Relaxed structures from a DFT study of these cases:
- a Si dangling bond (backed by two Si and one Ge, a centre of the Pb family) with added O near the interface of SiO2 on Si0.75Ge0.25(001) strained to Si
- a Si dangling bond (backed by two Si and one Ge, a centre of the Pb family) near the interface of SiO2 on Si0.75Ge0.25(001) strained to Si

They can include metastable forms and reference structures, such as a clean host or a free molecule. Learned potentials proposed many of the starting structures, and made any amorphous part.

A periodic cell (Ge20H5O70Si113, net moment 1 μB), relaxed in r2SCAN:
208
Lattice="10.8886 0 0 0 10.8886 0 0.5327 0.1803 30.2467" pbc="T T T"
O 8.332 2.71 0.246
O 2.818 8.198 0.151
Si 4.406 4.119 0.624
Si 1.66 7.103 0.587
Si 3.94 9.32 0.624
Si 1.284 1.28 0.7
Si 9.146 9.107 0.735
Si 7.252 1.567 0.754
Si 9.448 3.781 0.829
Si 7.456 7.378 0.751
Si 2.817 5.417 1.84
Si 5.585 8.204 1.937
Si 2.829 0.041 1.964
Si 5.685 2.773 2.046
Si 8.325 5.526 1.962
Si 0.098 8.206 1.959
Si 8.294 10.851 2.088
Si 0.053 2.609 2.17
Si 4.219 1.405 3.317
Si 1.507 4.072 3.311
Si 4.208 6.777 3.252
Si 1.474 9.555 3.336
Si 7.003 4.152 3.389
Si 9.705 6.808 3.369
Si 6.857 9.552 3.402
Si 9.617 1.28 3.509
Si 2.875 8.173 4.65
Si 2.88 2.761 4.707
Ge 5.539 5.449 4.74
Si 8.302 8.188 4.709
Si 8.315 2.757 4.776
Ge 0.146 5.412 4.755
Ge 0.127 10.822 4.836
Ge 5.513 10.913 4.784
Ge 1.523 1.396 6.144
Ge 1.541 6.833 6.125
Ge 6.949 6.84 6.142
Si 4.161 9.5 6.134
Ge 6.936 1.41 6.171
Si 4.197 4.079 6.15
Si 9.668 4.061 6.173
Si 9.616 9.478 6.187
Si 2.876 5.446 7.541
Si 8.309 5.429 7.522
Si 5.548 8.194 7.53
Si 11.011 8.153 7.533
Si 2.848 10.873 7.527
Si 8.298 10.886 7.547
Si 11.02 2.727 7.558
Si 5.553 2.758 7.55
Si 4.188 1.379 8.865
Si 9.643 1.371 8.916
Si 1.52 4.07 8.893
Si 6.955 4.085 8.9
Si 4.211 6.828 8.911
Si 9.657 6.79 8.881
Si 1.486 9.514 8.886
Si 6.922 9.534 8.894
Si 8.303 8.161 10.225
Si 2.887 2.735 10.275
Si 8.303 2.745 10.299
Ge 5.579 5.436 10.3
Ge 11.011 5.405 10.28
Si 2.856 8.2 10.283
Ge 5.525 10.909 10.271
Ge 11.004 10.861 10.298
Si 9.601 9.478 11.648
Ge 1.54 1.369 11.685
Ge 6.883 1.419 11.702
Si 4.221 4.062 11.698
Si 9.664 4.061 11.708
Ge 1.519 6.796 11.682
Ge 6.982 6.834 11.703
Si 4.172 9.566 11.69
Si 10.947 8.116 13.024
Si 5.566 8.238 13.015
Si 8.216 10.824 12.982
Si 11.044 2.712 13.062
Si 2.916 5.428 13.075
Si 8.341 5.432 13.104
Si 5.532 2.772 13.183
Si 2.867 10.902 13.151
Si 9.599 1.276 14.244
Si 1.438 9.431 14.341
Si 1.566 4.052 14.414
Si 4.272 6.883 14.378
Si 6.878 9.545 14.445
Si 6.988 4.125 14.506
Si 9.659 6.8 14.502
Si 4.184 1.406 14.59
Si 10.914 10.77 15.594
Si 8.394 2.653 15.709
Si 2.834 8.16 15.723
Ge 11.102 5.412 15.822
Ge 5.778 5.731 15.843
Si 8.296 8.242 15.808
Si 3.024 2.966 15.972
Ge 5.572 10.894 15.961
O 1.029 1.016 16.208
Si 10.08 3.635 16.999
Si 4.211 4.602 17.094
Si 1.822 6.584 17.125
Si 9.443 9.782 17.117
Si 7.303 1.173 17.154
Si 3.83 9.699 17.182
Si 0.811 2.017 17.461
O 2.301 2.671 17.466
Ge 6.948 7.186 17.474
O 3.037 5.614 17.651
O 8.375 10.917 17.655
O 2.846 10.552 18.043
H 9.606 4.042 18.331
O 5.021 3.993 18.366
O 1.097 7.203 18.441
O 9.997 8.985 18.436
O 6.822 2.035 18.455
Si 5.337 8.58 18.607
O 11.14 1.195 18.733
Si 6.324 3.422 19.121
O 7.539 4.505 19.165
O 9.58 6.447 19.196
Si 10.641 7.69 19.179
Si 8.005 6.055 19.392
O 5.934 9.867 19.448
O 4.777 7.535 19.753
Si 10.917 1.237 20.329
O 5.857 3.125 20.622
O 9.33 1.19 20.719
O 11.05 8.144 20.675
O 0.681 2.616 20.836
Si 5.63 10.425 20.948
O 4.651 0.81 21.034
O 7.736 6.368 20.975
O 0.7 10.796 20.976
O 3.264 3.004 21.233
Si 4.556 7.683 21.359
Si 4.714 2.365 21.469
O 1.577 4.981 21.609
Si 10.942 9.457 21.615
O 7.039 10.89 21.566
O 3.031 7.276 21.702
Si 8.593 0.263 21.836
Si 1.773 3.359 21.756
O 4.923 9.211 21.768
O 9.359 9.725 21.873
O 5.506 6.687 22.2
Si 7.006 6.136 22.41
Si 2.319 6.083 22.53
O 6.993 4.576 22.867
O 5.201 2.557 23.006
O 0.791 9.183 23.02
O 8.725 0.985 23.271
O 1.491 2.831 23.257
O 3.461 5.258 23.332
O 1.333 6.7 23.645
O 7.689 6.992 23.605
Si 6.204 3.527 23.831
H 1.954 3.23 24
Si 0.662 8.069 24.176
O 10.015 7.753 24.481
Si 8.081 1.227 24.722
O 7.204 2.587 24.684
O 5.341 4.399 24.892
Si 3.911 5.139 24.867
Si 8.577 7.237 24.933
O 7.176 10.821 25.144
O 2.747 4.217 25.533
O 4.024 6.595 25.549
O 1.355 8.602 25.52
O 9.312 1.447 25.75
O 8.715 5.83 25.745
O 7.959 8.386 25.906
O 5.436 8.841 25.939
Si 6.879 9.572 26.142
H 2.809 10.606 26.061
O 0.753 2.703 26.378
Si 4.535 7.677 26.64
Si 2.137 9.445 26.653
Si 2.03 3.582 26.831
Si 10.151 2.249 26.864
O 9.355 3.625 27.214
Si 8.964 5.204 27.216
O 3.25 8.425 27.288
O 3.108 2.633 27.569
O 5.284 4.165 27.647
O 6.921 10.196 27.646
O 5.394 6.847 27.749
O 1.623 4.799 27.805
O 1.087 9.973 27.773
O 10.175 6.046 27.923
O 5.363 1.46 27.966
O 10.349 1.209 28.101
O 7.598 5.373 28.059
Si 4.561 2.834 28.242
Si 6.014 5.461 28.319
Si 6.151 0.248 28.711
Si 0.576 5.548 28.775
Si 11.019 10.783 28.79
O 9.91 9.762 29.405
O 1.379 6.751 29.501
O 5.103 10.211 29.534
H 7.705 7.326 29.564
O 7.22 0.951 29.693
O 4.414 3.13 29.832
O 10.918 4.474 29.845
O 5.756 5.382 29.928
H 2.342 2.408 29.962
O 0.957 0.348 30.102

A periodic cell (Ge20H5O70Si113, charge +1, net moment 2 μB), relaxed in r2SCAN:
208
Lattice="10.8886 0 0 0 10.8886 0 0.5327 0.1803 30.2467" pbc="T T T"
O 8.334 2.71 0.247
O 2.816 8.201 0.151
Si 4.403 4.121 0.611
Si 1.656 7.104 0.575
Si 3.938 9.324 0.612
Si 1.278 1.278 0.687
Si 7.252 1.568 0.742
Si 7.451 7.376 0.739
Si 9.14 9.106 0.721
Si 9.451 3.784 0.818
Si 2.816 5.419 1.838
Si 5.584 8.204 1.931
Si 2.826 0.043 1.959
Si 5.68 2.773 2.039
Si 8.322 5.527 1.957
Si 0.093 8.208 1.954
Si 8.295 10.85 2.084
Si 0.059 2.614 2.166
Si 4.205 6.78 3.242
Si 4.216 1.406 3.308
Si 1.506 4.077 3.306
Si 1.471 9.556 3.324
Si 7 4.152 3.378
Si 9.702 6.809 3.361
Si 6.855 9.553 3.393
Si 9.618 1.284 3.497
Si 2.879 2.762 4.707
Ge 5.537 5.453 4.736
Si 2.873 8.174 4.651
Si 8.3 8.189 4.707
Si 8.313 2.759 4.774
Ge 0.144 5.415 4.753
Ge 0.127 10.823 4.833
Ge 5.511 10.915 4.78
Ge 1.521 1.396 6.139
Si 4.197 4.082 6.143
Ge 1.539 6.834 6.121
Ge 6.947 6.84 6.136
Si 4.16 9.503 6.127
Ge 6.934 1.409 6.165
Si 9.668 4.062 6.167
Si 9.615 9.48 6.18
Si 5.553 2.761 7.55
Si 2.875 5.447 7.542
Si 8.308 5.431 7.522
Si 5.546 8.195 7.529
Si 11.011 8.155 7.533
Si 2.849 10.873 7.531
Si 8.296 10.888 7.548
Si 11.018 2.727 7.559
Si 4.189 1.382 8.864
Si 9.643 1.371 8.915
Si 1.521 4.068 8.891
Si 6.955 4.085 8.896
Si 4.209 6.83 8.908
Si 9.657 6.792 8.877
Si 1.484 9.515 8.885
Si 6.921 9.534 8.891
Si 8.301 8.161 10.227
Si 2.888 2.735 10.279
Si 8.303 2.748 10.302
Ge 5.579 5.439 10.301
Ge 11.01 5.405 10.278
Si 2.854 8.199 10.285
Ge 5.529 10.911 10.274
Ge 11.002 10.861 10.304
Si 9.602 9.473 11.65
Ge 1.541 1.368 11.687
Ge 6.892 1.418 11.705
Si 4.226 4.062 11.698
Si 9.664 4.064 11.708
Ge 1.519 6.791 11.681
Ge 6.983 6.832 11.702
Si 4.171 9.567 11.686
Si 10.942 8.105 13.023
Si 5.564 8.239 13.01
Si 8.227 10.826 12.992
Si 11.046 2.716 13.062
Si 2.914 5.424 13.077
Si 8.342 5.432 13.107
Si 5.54 2.775 13.181
Si 2.867 10.901 13.151
Si 9.611 1.284 14.255
Si 1.433 9.426 14.332
Si 1.563 4.053 14.42
Si 4.273 6.882 14.37
Si 6.88 9.539 14.439
Si 6.99 4.127 14.511
Si 9.655 6.796 14.511
Si 4.186 1.41 14.584
Si 10.916 10.761 15.599
Si 8.398 2.656 15.716
Si 2.815 8.138 15.713
Ge 11.098 5.406 15.833
Ge 5.768 5.729 15.84
Si 8.294 8.246 15.807
Ge 5.596 10.918 15.946
Si 3.027 2.967 15.969
O 1.077 0.944 16.255
Si 10.095 3.615 17.005
Si 4.209 4.6 17.1
Si 1.816 6.574 17.143
Si 3.873 9.68 17.115
Si 9.443 9.778 17.121
Si 7.316 1.18 17.169
Si 0.829 1.993 17.468
O 2.321 2.645 17.465
Ge 6.956 7.171 17.47
O 3.035 5.609 17.66
O 8.379 10.916 17.661
O 2.981 10.419 18.168
H 9.635 4.006 18.349
O 5.029 3.99 18.36
O 10.001 8.98 18.434
O 6.825 2.033 18.467
O 1.098 7.202 18.453
Si 5.371 8.575 18.632
O 11.164 1.182 18.746
Si 6.328 3.423 19.128
O 7.547 4.505 19.152
O 9.578 6.447 19.191
Si 10.642 7.691 19.191
Si 8.011 6.048 19.407
O 5.936 9.879 19.44
O 4.765 7.544 19.748
Si 10.923 1.236 20.343
O 5.858 3.141 20.628
O 9.333 1.188 20.715
O 11.042 8.148 20.685
O 0.681 2.621 20.837
Si 5.627 10.439 20.948
O 4.655 0.826 21.023
O 7.734 6.366 20.98
O 0.704 10.796 20.99
O 3.263 3.014 21.23
Si 4.545 7.692 21.363
Si 4.712 2.378 21.473
O 1.572 4.987 21.611
Si 10.942 9.46 21.632
O 7.041 10.89 21.558
O 3.022 7.282 21.699
Si 8.593 0.268 21.839
Si 1.772 3.366 21.759
O 4.915 9.221 21.756
O 9.359 9.731 21.886
O 5.504 6.697 22.19
Si 6.999 6.14 22.418
Si 2.316 6.087 22.534
O 6.985 4.58 22.87
O 5.199 2.56 23.009
O 0.794 9.181 23.032
O 8.717 1.001 23.267
O 1.494 2.831 23.256
O 3.466 5.265 23.327
O 7.678 7 23.608
O 1.336 6.701 23.655
Si 6.2 3.531 23.838
H 1.953 3.228 24.003
Si 0.659 8.065 24.187
O 10.01 7.747 24.475
Si 8.076 1.231 24.722
O 7.199 2.592 24.692
O 5.338 4.405 24.896
Si 3.907 5.143 24.866
Si 8.572 7.238 24.934
O 7.173 10.821 25.135
O 2.742 4.215 25.523
O 1.341 8.596 25.537
O 4.014 6.596 25.552
O 8.707 5.829 25.743
O 9.307 1.444 25.752
O 7.96 8.388 25.908
O 5.435 8.84 25.931
H 2.8 10.607 26.05
Si 6.877 9.573 26.133
O 0.748 2.702 26.372
Si 4.533 7.681 26.637
Si 2.135 9.448 26.654
Si 2.025 3.582 26.821
Si 10.147 2.25 26.86
O 9.353 3.626 27.216
Si 8.958 5.203 27.213
O 3.254 8.434 27.29
O 3.102 2.635 27.565
O 5.277 4.17 27.645
O 6.917 10.198 27.639
O 5.395 6.853 27.747
O 1.62 4.802 27.795
O 1.097 9.98 27.784
O 10.167 6.049 27.922
O 5.361 1.466 27.964
O 10.348 1.214 28.103
O 7.596 5.372 28.062
Si 4.554 2.838 28.234
Si 6.011 5.465 28.312
Si 6.149 0.251 28.7
Si 0.574 5.551 28.762
Si 11.014 10.786 28.787
O 9.902 9.76 29.395
O 1.377 6.753 29.494
O 5.102 10.216 29.53
H 7.698 7.322 29.553
O 7.219 0.95 29.688
O 4.405 3.132 29.828
O 10.923 4.478 29.842
H 2.336 2.394 29.939
O 5.753 5.386 29.925
O 0.932 0.345 30.118

A periodic cell (Ge20H5O70Si113, net moment 1 μB), relaxed in r2SCAN:
208
Lattice="10.8886 0 0 0 10.8886 0 0.5327 0.1803 30.2467" pbc="T T T"
O 2.817 8.192 0.148
O 8.33 2.709 0.24
Si 4.406 4.116 0.63
Si 1.658 7.098 0.585
Si 3.936 9.316 0.621
Si 1.285 1.272 0.698
Si 7.455 7.376 0.742
Si 9.143 9.106 0.729
Si 7.251 1.569 0.754
Si 9.45 3.777 0.82
Si 2.815 5.413 1.84
Si 5.584 8.198 1.929
Si 2.828 0.035 1.963
Si 5.685 2.771 2.048
Si 8.325 5.523 1.951
Si 0.096 8.204 1.954
Si 8.293 10.849 2.085
Si 0.052 2.603 2.164
Si 4.208 6.772 3.247
Si 4.218 1.397 3.31
Si 1.504 4.065 3.304
Si 1.472 9.551 3.333
Si 7.005 4.151 3.385
Si 9.703 6.803 3.359
Si 6.855 9.546 3.392
Si 9.617 1.276 3.506
Si 2.873 8.166 4.645
Si 2.877 2.751 4.696
Ge 0.141 5.405 4.745
Ge 5.538 5.446 4.738
Si 8.299 8.182 4.698
Si 8.313 2.754 4.77
Ge 0.128 10.82 4.835
Ge 5.509 10.904 4.776
Ge 1.526 1.393 6.146
Si 4.192 4.064 6.135
Ge 1.538 6.823 6.113
Ge 6.951 6.836 6.138
Si 4.161 9.492 6.127
Ge 6.932 1.401 6.158
Si 9.666 4.056 6.167
Si 9.613 9.47 6.174
Si 5.548 2.748 7.536
Si 2.867 5.426 7.523
Si 8.311 5.425 7.518
Si 11.005 8.143 7.517
Si 5.547 8.188 7.527
Si 2.852 10.862 7.525
Si 8.291 10.877 7.533
Si 11.016 2.725 7.556
Si 4.198 1.364 8.861
Si 9.639 1.357 8.898
Si 1.508 4.073 8.897
Si 6.95 4.073 8.88
Si 4.208 6.798 8.881
Si 9.66 6.789 8.879
Si 1.48 9.499 8.869
Si 6.926 9.529 8.892
Si 2.848 8.158 10.24
Si 8.306 8.157 10.228
Si 2.876 2.717 10.252
Si 8.299 2.736 10.275
Ge 5.577 5.423 10.284
Ge 11.01 5.423 10.301
Ge 10.984 10.836 10.281
Ge 5.544 10.907 10.283
Ge 1.524 1.342 11.649
Si 4.179 9.496 11.623
Ge 6.922 1.416 11.718
Si 4.216 4.037 11.663
Si 9.635 4.061 11.688
Ge 1.517 6.825 11.716
Ge 6.981 6.821 11.688
Si 9.603 9.463 11.667
Si 11.019 2.702 13.013
Si 2.928 5.408 13.046
Si 5.572 8.222 13.003
Si 2.837 10.795 13.04
Si 8.258 10.825 13.025
Si 8.314 5.419 13.111
Si 10.948 8.149 13.096
Si 5.522 2.761 13.157
Si 9.648 1.294 14.296
Si 1.531 4.045 14.339
Si 4.193 1.23 14.395
Si 4.28 6.854 14.355
Si 1.437 9.49 14.433
Si 6.881 9.533 14.449
Si 6.921 4.157 14.522
Si 9.646 6.775 14.523
Si 2.897 2.658 15.702
Si 8.328 2.664 15.671
Si 2.824 8.082 15.684
Ge 11.069 5.325 15.83
Si 8.297 8.244 15.823
Si 10.982 10.891 15.753
Ge 5.806 5.841 15.901
Ge 5.507 10.845 15.945
O 4.163 3.439 16.348
Si 10.044 3.517 16.971
Si 7.225 1.197 17.104
O 2.104 2.268 17.07
Si 1.79 6.524 17.096
Si 3.719 9.656 17.143
Si 9.405 9.82 17.097
Si 0.613 1.663 17.269
Si 4.348 4.739 17.29
Ge 6.943 7.291 17.537
O 2.942 5.483 17.646
O 2.499 10.508 17.646
O 8.313 10.948 17.621
H 9.681 3.904 18.348
O 6.732 2.129 18.358
O 1.089 7.229 18.384
O 9.98 9.024 18.414
O 5.077 4.26 18.648
Si 5.243 8.649 18.62
O 11.106 1.148 18.747
Si 10.648 7.732 19.142
Si 6.383 3.472 19.189
O 7.64 4.507 19.218
O 9.6 6.48 19.179
Si 8.032 6.084 19.41
O 5.847 9.936 19.463
O 4.745 7.573 19.772
Si 10.948 1.253 20.336
O 11.079 8.186 20.634
O 5.986 3.025 20.676
O 9.367 1.235 20.762
O 0.759 2.626 20.795
O 7.779 6.398 20.999
Si 5.634 10.438 20.993
O 0.735 10.822 21.004
O 4.638 0.805 21.142
O 3.348 3.061 21.194
Si 4.572 7.688 21.384
Si 4.764 2.374 21.507
O 7.067 10.906 21.547
O 1.617 4.991 21.603
Si 10.966 9.473 21.608
Si 1.843 3.371 21.721
Si 8.616 0.283 21.846
O 3.046 7.302 21.751
O 4.979 9.199 21.819
O 9.384 9.746 21.868
O 5.52 6.659 22.186
Si 7.031 6.149 22.419
Si 2.334 6.089 22.549
O 7.034 4.59 22.887
O 0.806 9.167 23.011
O 5.203 2.604 23.052
O 1.58 2.809 23.214
O 8.723 0.985 23.292
O 3.476 5.266 23.352
O 7.682 7.02 23.621
O 1.323 6.684 23.655
Si 6.232 3.56 23.86
H 2.04 3.201 23.962
Si 0.667 8.065 24.176
O 10.018 7.769 24.489
Si 8.08 1.232 24.74
O 7.22 2.604 24.711
O 5.379 4.451 24.915
Si 3.927 5.148 24.886
Si 8.58 7.254 24.944
O 7.163 10.832 25.156
O 2.78 4.197 25.54
O 1.369 8.601 25.515
O 4.005 6.604 25.573
O 8.719 5.842 25.749
O 9.312 1.437 25.77
O 7.966 8.401 25.92
O 5.438 8.84 25.947
H 2.806 10.616 26.058
Si 6.877 9.579 26.151
O 0.754 2.702 26.368
Si 2.136 9.453 26.65
Si 4.531 7.686 26.655
Si 2.03 3.579 26.827
Si 10.155 2.253 26.869
O 9.36 3.632 27.211
Si 8.96 5.208 27.218
O 3.251 8.445 27.301
O 3.092 2.631 27.59
O 5.264 4.169 27.654
O 6.918 10.2 27.655
O 1.611 4.809 27.782
O 5.389 6.851 27.763
O 1.077 9.978 27.762
O 10.162 6.052 27.937
O 5.356 1.463 27.968
O 10.36 1.225 28.116
O 7.588 5.366 28.052
Si 4.549 2.834 28.251
Si 6.006 5.46 28.323
Si 6.143 0.252 28.715
Si 0.573 5.546 28.77
Si 11.019 10.786 28.79
O 9.905 9.767 29.4
O 1.379 6.745 29.499
O 5.094 10.213 29.534
H 7.703 7.325 29.554
O 7.21 0.955 29.697
O 4.412 3.125 29.842
O 10.927 4.462 29.838
O 5.758 5.378 29.933
H 2.339 2.399 29.958
O 0.963 0.333 30.104

A periodic cell (Ge20H5O70Si113, charge +1), relaxed in r2SCAN:
208
Lattice="10.8886 0 0 0 10.8886 0 0.5327 0.1803 30.2467" pbc="T T T"
O 2.807 8.207 0.141
O 8.319 2.723 0.239
Si 4.398 4.134 0.63
Si 1.646 7.115 0.578
Si 3.932 9.327 0.612
Si 1.279 1.288 0.697
Si 7.448 7.391 0.75
Si 9.137 9.12 0.737
Si 7.242 1.579 0.752
Si 9.436 3.793 0.819
Si 2.803 5.431 1.835
Si 5.574 8.213 1.931
Si 2.825 0.051 1.956
Si 5.679 2.787 2.046
Si 8.317 5.537 1.958
Si 0.09 8.218 1.956
Si 8.285 10.865 2.088
Si 0.04 2.618 2.161
Si 4.209 1.417 3.311
Si 1.493 4.083 3.302
Si 4.196 6.788 3.251
Si 1.468 9.568 3.333
Si 6.997 4.165 3.392
Si 9.695 6.82 3.365
Si 6.844 9.563 3.396
Si 9.609 1.292 3.511
Si 2.866 8.187 4.646
Si 2.867 2.773 4.693
Ge 0.134 5.422 4.747
Ge 5.526 5.459 4.737
Si 8.289 8.2 4.697
Ge 5.501 0.036 4.776
Si 8.309 2.77 4.776
Ge 0.122 10.835 4.834
Ge 1.514 1.416 6.145
Si 4.181 4.083 6.143
Ge 1.528 6.845 6.117
Ge 6.938 6.855 6.137
Si 4.149 9.518 6.134
Ge 6.923 1.42 6.164
Si 9.661 4.075 6.176
Si 9.601 9.489 6.179
Si 5.542 2.767 7.539
Si 2.857 5.449 7.524
Si 8.301 5.448 7.514
Si 5.538 8.21 7.522
Si 10.994 8.164 7.519
Si 2.846 10.899 7.525
Si 8.279 10.894 7.536
Si 11.007 2.738 7.562
Si 4.199 1.39 8.881
Si 9.613 1.38 8.911
Si 1.51 4.082 8.901
Si 6.942 4.097 8.883
Si 4.192 6.833 8.885
Si 9.645 6.807 8.884
Si 1.463 9.542 8.86
Si 6.914 9.542 8.9
Si 2.828 8.21 10.223
Si 8.295 8.177 10.236
Si 2.898 2.758 10.272
Si 8.266 2.752 10.29
Ge 10.987 5.413 10.28
Ge 5.578 5.462 10.272
Ge 5.535 10.913 10.295
Ge 10.969 10.866 10.282
Ge 1.521 1.38 11.64
Ge 1.482 6.852 11.648
Si 4.154 9.523 11.647
Si 4.247 4.098 11.692
Si 9.613 4.07 11.698
Ge 6.971 6.84 11.707
Si 9.586 9.492 11.673
Ge 6.894 1.422 11.754
Si 11.035 2.741 13.008
Si 2.956 5.547 12.99
Si 5.559 8.247 13.014
Si 2.803 10.833 13.048
Si 8.297 5.422 13.124
Si 10.902 8.111 13.052
Si 8.266 10.858 13.057
Si 5.517 2.794 13.206
Si 1.51 4.241 14.232
Si 9.717 1.296 14.325
Si 4.063 1.35 14.443
Si 4.285 6.902 14.415
Si 1.407 9.422 14.356
Si 9.571 6.809 14.543
Si 6.85 9.566 14.451
Si 7.012 4.108 14.593
Si 2.6 2.792 15.658
Si 2.847 8.221 15.74
Si 10.865 10.657 15.701
Si 8.542 2.663 15.792
Ge 11.142 5.49 15.82
Ge 5.531 0.124 15.88
Ge 5.667 5.641 15.913
Si 8.126 8.176 15.868
O 1.182 2.403 16.696
O 3.586 3.251 16.867
Si 10.516 3.483 16.888
Si 7.283 1.225 17.132
Si 9.271 9.709 17.123
Si 3.812 9.867 17.101
Si 1.835 6.659 17.163
Si 1.181 0.769 17.353
Si 4.205 4.651 17.411
Ge 6.746 7.18 17.545
O 2.676 0.15 17.574
O 8.273 10.91 17.659
O 2.966 5.644 17.785
O 6.689 2.111 18.362
H 10.48 3.518 18.362
O 1.063 7.337 18.417
O 9.913 9.021 18.468
Si 5.163 8.7 18.64
O 0.358 0.98 18.715
O 5.098 4.279 18.702
O 7.713 4.443 19.125
O 9.564 6.447 19.098
Si 6.408 3.463 19.203
Si 10.582 7.719 19.179
Si 8.005 6.038 19.384
O 5.888 9.91 19.481
O 4.56 7.661 19.756
Si 11.038 1.144 20.324
O 9.453 1.161 20.714
O 0.865 2.525 20.726
O 6.055 3.022 20.698
O 10.982 8.116 20.688
O 7.785 6.319 20.975
Si 5.68 10.418 21.015
O 0.8 10.707 21.002
O 4.693 0.797 21.128
O 3.411 3.049 21.158
Si 4.518 7.697 21.386
Si 4.82 2.364 21.518
O 7.124 10.881 21.531
O 1.641 4.935 21.59
Si 1.899 3.318 21.691
Si 10.979 9.406 21.674
O 3.01 7.294 21.796
O 4.993 9.19 21.833
Si 8.663 0.29 21.857
O 9.426 9.758 21.969
O 5.506 6.63 22.075
Si 7.004 6.126 22.399
Si 2.329 6.038 22.565
O 7.008 4.58 22.888
O 0.854 9.083 23.046
O 5.226 2.577 23.065
O 1.631 2.724 23.166
O 8.726 1.073 23.256
O 3.495 5.236 23.346
O 7.621 7.02 23.598
O 1.297 6.59 23.671
H 2.02 3.139 23.944
Si 6.232 3.553 23.887
Si 0.647 7.973 24.205
O 9.976 7.708 24.414
Si 8.098 1.246 24.732
O 7.229 2.613 24.738
O 5.371 4.437 24.93
Si 3.924 5.144 24.895
Si 8.539 7.235 24.921
O 7.193 10.828 25.11
O 2.764 4.207 25.538
O 4.012 6.614 25.546
O 1.296 8.481 25.575
O 9.337 1.43 25.749
O 8.671 5.83 25.733
O 7.965 8.404 25.891
O 5.441 8.852 25.925
H 2.715 10.548 25.951
Si 6.882 9.59 26.127
O 0.752 2.715 26.365
Si 4.537 7.696 26.638
Si 2.095 9.409 26.638
Si 2.026 3.589 26.836
Si 10.156 2.256 26.866
O 9.343 3.627 27.193
Si 8.944 5.204 27.206
O 3.254 8.449 27.281
O 3.091 2.638 27.589
O 6.92 10.227 27.623
O 5.257 4.18 27.654
O 5.396 6.86 27.741
O 1.612 4.817 27.793
O 1.071 9.973 27.759
O 10.161 6.051 27.896
O 5.354 1.474 27.969
O 10.357 1.225 28.108
O 7.585 5.368 28.058
Si 4.547 2.843 28.255
Si 6.002 5.471 28.322
Si 6.145 0.26 28.706
Si 0.56 5.562 28.762
Si 11.018 10.79 28.79
O 9.903 9.778 29.407
O 1.359 6.766 29.492
O 5.104 10.208 29.521
H 7.699 7.336 29.561
O 7.211 0.957 29.694
O 4.411 3.137 29.845
O 10.899 4.488 29.831
O 5.743 5.399 29.93
H 2.332 2.427 29.966
O 0.971 0.347 30.093
